Computed values

r2SCAN gives Mg1 O6 Pt1 Sr2 in R-3, rhombohedral a vibrational free energy (50 K) of 58 meV/atom, a vibrational free energy (100 K) of 56 meV/atom, a vibrational free energy (200 K) of 45 meV/atom, a vibrational free energy (298 K) of 25 meV/atom, a vibrational free energy (600 K) of -73 meV/atom and a vibrational free energy (1000 K) of -258 meV/atom.

r2SCAN predicts that the strontium 3d core state in In2 Ir1 Sr1 in Cmcm, orthorhombic (reference: strontium, in space group 225) has a binding energy from the Fermi level of 132.93 eV, a binding energy shift of -1.27 eV, an initial state part of the shift of -1.47 eV and a screening part of the shift of 0.20 eV.